Formula; Symmetry; System; Theory; Density of states within about 0.2 eV of the Fermi level [states/eV per atom]
Pd2Ge; P6_3/mmc, hexagonal; at 5 GPa; GGA-PBE; 0.524